ordered Mg0.5Cd0.5Se in Cm by DFT (r2SCAN) => low-frequency dielectric constant 8.1
Zn2SiO4 in I-42m by DFT-PBEsol => low-frequency dielectric constant 6.8 [experiment: Zn2SiO4 (willemite, R-3): static permittivity 6.6 (ceramic, microwave frequency)]
Cs2MgH4 in I4/mmm, (100) plane strained biaxially by -2.4% by DFT-PBEsol => low-frequency dielectric constant 8.9
Na3MoO3F3 in R3, -4.5% biaxial strain in the (0001) plane by DFT (r2SCAN) => low-frequency dielectric constant 5.5
Al2WO6 in P-31m, -1.2% biaxial strain in the (0001) plane by DFT-PBEsol => low-frequency dielectric constant 22.6
BeAgVO4 in I-4 by DFT (LDA) => low-frequency dielectric constant 8.5
half-Heusler ZrRhBi, (001)-plane biaxial strain: +2%, cell clamped out of plane by DFT-PBEsol (remark: doubtful) => low-frequency dielectric constant 27.4
GeBiTe3 in R-3 by r²SCAN+D3(BJ)-ATM (remark: doubtful) => low-frequency dielectric constant 27.2
ZnTe in P42/mnm by SOGGA11 => low-frequency dielectric constant 9.3 [experiment: ZnTe (F-43m): static permittivity 10.1 (300 K)]
Ba3TiSn2O9 in P-3m1 by DFT (r2SCAN) => low-frequency dielectric constant 28.9
cubic CaSiO3 perovskite in Pm-3m, +2% strain applied along the [001] axis by DFT-PBEsol => low-frequency dielectric constant 23.1 [experiment: unstrained CaSiO3 (wollastonite, P-1): static permittivity 6.2]
CdCN2 in R-3m, -1.5% strain applied along the [11-20] axis by DFT-PBEsol => low-frequency dielectric constant 12.0
Na2TeCl4I2 in I4/m by DFT-PBEsol (remark: doubtful) => low-frequency dielectric constant 27.0
K2HgSiSe4 in I-42m by DFT-PBEsol => low-frequency dielectric constant 11.0
CaV2O6 in C2/m, -1% uniaxial strain along [001] by DFT (r2SCAN) => low-frequency dielectric constant 11.4 [experiment: unstrained CaV2O6 (monoclinic, C2/m): static permittivity 10.2 (ceramic, microwave frequency, 95.5% dense)]
AuSiAs in R3m, +3% strain applied along the [11-20] axis by DFT-PBEsol (remark: doubtful) => low-frequency dielectric constant 13.8